Task: estimate the BEEF-vdW result for TiTa2Ge6 in C222 (+1.6% uniaxial strain along [001]) (remark: doubtful).
Answer: energy relative to the unstrained cell 3.836 meV/atom

Task: estimate the rigid-ion Morse (force field) result for zinc aluminate spinel (under uniaxial strain of +1% in the [110] direction, other dimensions fixed).
Answer: energy relative to the unstrained cell 1.069 meV/atom and uniaxial stress, positive in tension 3.631 GPa

Task: estimate the PET-OMat-S (machine-learned potential) result for In8Co in P-62m, #189 ((0001) in-plane biaxial strain of +1.5%, no out-of-plane cell relaxation).
Answer: energy relative to the unstrained cell 2.248 meV/atom and mean in-plane stress, positive in tension 0.852 GPa

Q: What does rigid-ion Morse (force field) give for NaCl-type strontium oxide ((110) in-plane biaxial strain of +3%, no out-of-plane cell relaxation)?
A: The energy relative to the unstrained cell is 15.57 meV/atom and the mean in-plane stress, positive in tension is 4.534 GPa.

Task: estimate the r2SCAN meta-GGA result for IrRhSi2 in P21/m (-0.5% biaxial strain in the (010) plane).
Answer: energy relative to the unstrained cell 0.593 meV/atom and mean in-plane stress, positive in tension -1.590 GPa

Q: What does PET-MAD-S 1.6 (machine-learned potential) give for rhombohedral AlBiO3 in R3c, #161 (+2.4% [11-20] uniaxial strain)?
A: The energy relative to the unstrained cell is 3.936 meV/atom and the uniaxial stress, positive in tension is 4.886 GPa.

Q: What does DFT-LDA give for germanium diselenide in I-42d, #122 (biaxial ε_∥ = -1%, (110) plane) (remark: doubtful: it relaxed to a cell whose proportions differ from the given one's by over 8%)?
A: The energy relative to the unstrained cell is 0.813 meV/atom and the mean in-plane stress, positive in tension is -0.517 GPa.

Q: What does MACE-MPA-0 (machine-learned potential) give for Ni8As2P in C2/m, #12 (biaxial ε_∥ = +1.6%, (001) plane)?
A: The energy relative to the unstrained cell is 3.679 meV/atom and the mean in-plane stress, positive in tension is 2.966 GPa.